Calculated properties

Calculations on Cu3 K1 Rb2 Sb2 (space group R-3m, no. 166) with DFT (LDA) yield an E_onset (α = 10 μm⁻¹) of 1.714 eV, a reflectance R at λ = 589 nm of 40.20 %, a 589 nm refractive index of 3.846, an extinction coefficient k at 589 nm of 1.498, a 193 nm refractive index of 0.771 and an extinction coefficient k at 193 nm of 1.319.

Calculations on C4H9NO2Se (space group P-1) (+0.5% uniaxial strain along [010]) with HSE06+D3(BJ) yield a calculated band gap of 5.11 eV.

Calculations on Al1 Fe1 Se4 Sr1 (space group P4/nbm, no. 125) (at 3 GPa) with rSCAN yield a largest local spin magnetic moment μ_spin of 3.720 μ_B.

Calculations on Cd1 O4 Sr3 (space group Pm-3m, no. 221) with DFT-PBEsol yield a K0 of 101 GPa.

Calculations on Ag1 As1 Sr1 (space group Immm, no. 71) with DFT-PBEsol (remark: without LO-TO splitting) yield a highest-frequency Γ mode without LO–TO splitting of 188 cm-1.

Calculations on Br3 Ge1 H4 N1 (space group R3, no. 146) with rev-vdW-DF2 (remark: doubtful: it relaxed to a cell whose proportions differ from the given one's by over 8%) yield an extinction coefficient k at 193 nm of 0.849.

Calculations on Co1 Cu1 La2 Si4 (space group Amm2, no. 38) with MS-B86bl yield a calculated band gap of 0.00 eV.

Calculations on S6 Se2 Ti1 W3 (space group R-3m, no. 166) with hybrid DFT (HSE06) yield an electronic density of states near the Fermi level (within about 0.4 eV) of 0.396 states/eV per atom.

Calculations on C18H8N4O2 (space group C2/m, no. 12) (at 4 GPa) with optB86b-vdW yield a calculated band gap of 1.10 eV.

Calculations on Ni3AuSn2Sb (space group Cm) with MACE-MPA-0 (machine-learned potential) yield a min. optical phonon freq. at Γ (imag. as negative) of 60.52 cm-1.

Calculations on Al5 N1 P1 Sb3 (space group Cm, no. 8) with DFT-PBEsol yield a formation energy from the elements of -0.25 eV atom⁻¹.

With MEAM (force field), we obtain for Co2 Fe3 Mn6 Ni1 (space group Cm, no. 8) (+1% (001) biaxial strain) a mean atomic volume of 11.9 Å3/atom.